Simulation summary

With r²SCAN molecular dynamics, we obtain for the F PKA in AlF$_3$ (aluminium fluoride) (176-atom α-AlF$_3$ supercell at 0 K, knock-on atom bonded to 2 Al, direction [-0.58 -0.37 0.94 1], angle to nearest bond 82°, miss distance 0.9 Å at the F atom 2.8 Å ahead, single MD run after a 18.8 eV kick) a kinetic energy of the struck atom (at 340.91 fs) of 0.10 eV.

Calculations on perovskite CaTiO$_3$ with 2 Gd substituting for Ca and 1 Ca vacancy per 8 formula units (minimum-energy configuration among those sampled, fully optimized, Pm symmetry, a ≤ b ≤ c in pseudocubic notation, monodomain, clamped-cell response at 0 K) with DFT-PBEsol (remark: the same calculation in r2SCAN+rVV10 missed its lab check; the perovskite cell's tilts and polarity may come from its cation order; the cell is polar, so this may be a frozen ferroelectric's response; r2SCAN+rVV10 overestimates undoped CaTiO3's permittivity) yield a mean static permittivity of 92.7, a static permittivity along a of 111, a static permittivity along b of 109 and a static permittivity along c of 58.2.

Calculations on the reaction ScBr* + H* → Sc* + HBr* on Sc/Si-terminated ScSi(010) (axes c < a < b) with harmonic transition-state theory on rev-vdW-DF2 (remark: this method missed its lab check on barriers; the path's real top is probably higher; only an estimate, as no saddle converged) yield a log10 of the backward rate constant in s⁻¹ (300 °C, per site at unit coverages) of 13.1.

With DD-r²SCAN, we obtain for a missing Al atom (v$_{\mathrm{Al}}$) in θ-aluminum oxide (Al site type: 4 × O at mean 1.77 Å, spin polarization 3 μB at q = 0 and 2 μB at q = -1) (remark: the spin is unsure; such values missed their lab check) a relaxation energy (charge 0, from the geometry of charge -1) of 1.46 eV, a Huang Rhys factor (charge 0, from the geometry of charge -1) of 23, an effective phonon energy (charge 0, along the 0/-1 configuration coordinate) of 57 meV, a relaxation energy (charge -1, from the geometry of charge 0) of 1.81 eV, a Huang Rhys factor (charge -1, from the geometry of charge 0) of 27 and an effective phonon energy (charge -1, along the 0/-1 configuration coordinate) of 61 meV.

With r²SCAN with a full core hole, we obtain for an O atom (neighbours Ga at 1.96 Å (which has 4 O), In at 2.21 Å (5 O), In at 2.21 Å (5 O), In at 2.23 Å (6 O)) in low-density amorphous InGaZnO$_4$ (5.53 g/cm³) (quenched sample no. 8, free of defects, convolved with a 1 eV broadening function, energies calibrated on the observed peak of ZnO) (remark: such values missed their lab check; a learned potential made the glass) an onset of the O K-edge absorption (where the cross-section reaches 0.25 Mb) of 531.97 eV, a centroid of the O K-edge absorption (over 528 to 548 eV) of 538.41 eV, a peak energy of the O K-edge absorption (1st of 3 peaks) of 533.8 eV, a peak energy of the O K-edge absorption (2nd of 3 peaks) of 537.1 eV and a peak energy of the O K-edge absorption (3rd of 3 peaks) of 546.7 eV.

With r²SCAN+rVV10 with HSE06 band edges, we obtain for Gd on Pb's site in rock-salt PbSe (Fm-3m) (remark: a further charge may be stable; this method missed its lab check) a highest stable charge of 1 e and a lowest stable charge of 0.00 e.

Calculations on an ordered monolayer of the phosphonic acid C6H7O3P (R-PO(OH)2 → RPO3* + H2, R = phenyl) on bare (110)-oriented tantalum surface (areal density 4.35 nm⁻², 2-molecule supercell) with r²SCAN+rVV10 on rev-vdW-DF2 geometries (remark: this kind of calculation missed its lab check; such changes were mostly too negative) yield a change in work function on coating of -2.45 eV.

With DFT-HSE06, we obtain for a pair of neighbouring N_Te substitutional defects in the same plane of a free-standing 2H-MoTe$_2$ monolayer a most stable charge with Fermi level in mid gap of 0.00 e, a highest stable charge of 0.00 e and a lowest stable charge of -1 e.

With rev-vdW-DF2, we obtain for an ordered monolayer of the amine C8H19N (R-NH2 → RNH2*, R = octyl) on bare CoSi2(111), ending in a Si-Co-Si trilayer (areal density 3.28 nm⁻², 2-molecule supercell) (remark: this kind of calculation missed its lab check; such changes were mostly too negative) a change in work function on coating of -2.77 eV.

Calculations on the etch step (*N)2(*NH)Si(OH) + H2O(g) → (*N)(*NH)Si(OH)2 + *NH (H2O breaking the Si-N back bond (to *N), with a neighbouring group of the surface as the proton's relay) on amorphous Si3N4 with 4.3 NH2 and 4.3 NH per nm² (at the Si that starts bonded to O at 1.64, N at 1.71, N at 1.79 and N at 1.86 Å, whose 1.86 Å bond breaks, 1.16 nm² cell) with HSE06-D3(BJ)//r²SCAN+rVV10 (remark: r2SCAN+rVV10 missed its lab check on barriers; a higher saddle may lie on the way; a lower path may exist; its edge-sharing tetrahedra may be unusually reactive; one patch of a glass that a learned potential made; one site of one small amorphous model; the surface is metastable, as it has a lower form) yield an activation barrier (from the adsorbed state) of 1.73 eV, a transition-state energy (relative to the separated reactants) of 1.05 eV and a reverse barrier of 2.90 eV.

With r²SCAN+rVV10 + harmonic transition-state theory on rescaled r²SCAN geometries and vibrations, we obtain for interstitial C (C$_{\mathrm{i}}$) diffusion in Au (gold) (Fm$\bar{3}$m, No. 225) (p(CH$_4$) = p(H$_2$) = 1 bar, assuming a dilute solution and no compound formation) (remark: the same calculation in r2SCAN missed its lab check on diffusivities) a log10 of the permeability in atoms/(m s) (100 °C) of -48.8, a log10 of the permeability in atoms/(m s) (400 °C) of -14.5 and a log10 of the permeability in atoms/(m s) (800 °C) of 1.6.

Calculations on the aqueous reaction H14F2Si10 (SMILES F[Si]1(F)[SiH]2[SiH2][SiH]3[SiH2][SiH]([SiH2]2)[SiH2][SiH]1[SiH2]3) + HOCl → HCl + H14F2OSi10 (SMILES F[Si]1(F)O[SiH]2[SiH2][SiH]3[SiH2][SiH]([SiH2]2)[SiH2][SiH]1[SiH2]3) (pure water as a continuum only, non-dissociated solutes at 1 mol/L) with ωB97M-V/C-PCM//B3LYP-D4 (remark: checked against only a few measurements) yield a Gibbs energy of reaction at 25 °C of -439.2 kJ/mol.

With r²SCAN ΔSCF, we obtain for an Al atom (bonded to 1 O at 1.84 Å and 8 Ti at 2.67 to 3.21 Å; bonded to the added O; 4.1 Å into the electrode from the electrode's outer plane) at interstitial O (4.0 Å into the electrode from the electrode's outer plane) in a stack of a-HfO$_2$ between two Ti$_3$AlC(001) contacts (remark: atoms' shifts narrowly missed their lab check; one small model of the interface; the stack's own moments are left out; the frozen core made Al's shifts 12% off in test molecules) a core-level Al 2p binding-energy shift (relative to the same atom without the defect) of 0.55 eV.

Calculations on the step cyclo[C(CH$_3$)(SiI$_2$)CHCHCHCH]* → cyclo[C(CH$_3$)(SiI)CHCHCHCH]* + I* on silicon-terminated HfSi(210) (axes b < c < a) with rev-vdW-DF2 (remark: not checked against measurements) yield a reaction energy (each species adsorbed separately) of -0.20 eV.

With rev-vdW-DF2, we obtain for Cu(acac) adsorbed on Al/Cu-terminated η2-CuAl(001) (axes b < c < a) (acac: acetylacetonate) a net Bader charge on the adsorbate of -2.15 e, a work function change on adsorption (one adsorbate per 1.23 nm²) of -0.04 eV and a highest harmonic wavenumber of the adsorbate of 3051 cm-1.

Calculations on the transition state of the gas-phase abstraction Rh(EtCp)(cod) + OH → Rh(cyclo[CH2CH2CHCHCH2CHCHCH])(EtCp) + H2O (doublet path; cod: 1,5-cyclooctadiene) with ωB97X-D3(BJ) yield a C-H distance (breaking bond) of 1.34 Å, a C-H Mayer bond order (breaking bond) of 0.55, a O-H distance (forming bond) of 1.27 Å and a O-H Mayer bond order (forming bond) of 0.42.

Calculations on a Zn atom (bonded to 4 O; 3.57 Å from the defect) at an O vacancy holding one H (charge -1; as H on metal; the missing O was bonded to 2 In and 1 Zn; nearest metals In at 1.7 Å, Zn at 1.8 Å, In at 2.6 Å, Zn at 2.8 Å and In at 3.0 Å) in non-crystalline In-Zn oxide of metal composition In:Zn = 1:5 with LAK on r²SCAN geometries (remark: such values missed their lab check; a learned potential made the glass; it may ionize in a larger cell; metals trap two of the electrons, and in HSE06 such forms are almost never as stable as charge +1) yield a quadrupole coupling C_Q of ⁶⁷Zn of 12.8 MHz.

Calculations on Pt on Si's site in zinc-blende SiGe (F-43m) (an ordered alloy, charge +1, spin 1/2, about C3v symmetry, nucleus: Si with 4 Ge at 2.39 to 2.41 Å, 4.02 Å from the atom with the most spin, mean of 3 alike) with DFT-HSE06 (remark: sensitive to the k-mesh; the isotropic part lacks core polarization) yield a principal ²⁹Si hyperfine value (smallest in size) of -18.4 MHz, a principal ²⁹Si hyperfine value (middle in size) of -19.2 MHz and a principal ²⁹Si hyperfine value (largest in size) of -34.3 MHz.

Calculations on a Sc atom occupying a Zr lattice site (Sc$_{\mathrm{Zr}}$) in monoclinic zirconium dioxide (charge +1, spin 1, about C1 symmetry, nucleus: Zr with 7 O at 2.06 to 2.25 Å, 2.19 Å from the atom with the most spin) with r²SCAN on HSE06 geometries (remark: a lower, rearranged state exists; the isotropic part lacks core polarization; in a test radical the isotropic part was over 25% off the all-electron value) yield an axial ⁹¹Zr hyperfine coupling b (A∥ = a + 2b) of 0.25 MHz.

Calculations on a parallel bilayer of Bi2SeTe2 in AbCaB CaBcA stacking (registry given bottom first, anions in caps) with r²SCAN+rVV10 (remark: not checked against measurements) yield a calculated band gap of 0.8 eV.

With DFT-r2SCAN, we obtain for P on Si's site at the Si core of the Lomer edge dislocation in SiC (F-43m) (Burgers vector 1/2⟨110⟩, line along ⟨110⟩, glide plane (001), core structure: 5/7 ring, one defect per 12.3 Å of line) (remark: the crystal between the cell's cores is strongly sheared) a distance from P to its nearest atom (at the core, charge +1) of 1.77 Å, a Löwdin charge of P (at the core, charge +1) of 0.97 e, a distance of its best site from the core's centre (charge +1) of 2.5 Å and an excess Voronoi volume of its best site in the clean core (charge +1) of 13.5 %.

Calculations on a Pt atom occupying a Te lattice site (Pt$_{\mathrm{Te}}$) in paratellurite (tellurium dioxide) (μ$_i$ = μ$_i$(pure element) for every species) with r²SCAN with HSE06 band edges (remark: not checked against measurements) yield a formation energy with Fermi level in mid gap of 2.86 eV and a most stable charge with Fermi level in mid gap of -2 e.

Calculations on a Zn atom occupying a Ge lattice site (Zn$_{\mathrm{Ge}}$) in rutile germania (P4$_2$/mnm, No. 136) (charge -1, spin 1/2, about D2h symmetry, nucleus: O with 2 Ge at 1.80 Å and 1 Zn at 2.02 Å, 2.02 Å from the atom with the most spin, mean of 2 alike) with DFT-HSE06 yield a net p spin on the atom (in its PAW sphere) of -0.002 electrons.

With ωB97M-V/C-PCM//B3LYP-D4, we obtain for the H$_2$O$_2$/HCl(aq) oxidation of the Si-H bond of SiH-H at the edge of an H-passivated 10-Si-atom cage cut from bulk silicon, mimicking (100) silicon (one-step oxidation mechanism, with 3 additional explicit waters, etchant as a preformed complex at 1 M) (remark: this method missed its lab check) a Gibbs energy of the reactant complex relative to the separated reactants (25 °C) of 35.5 kJ/mol and a Gibbs energy of the product complex relative to the separated reactants (25 °C) of -394.7 kJ/mol.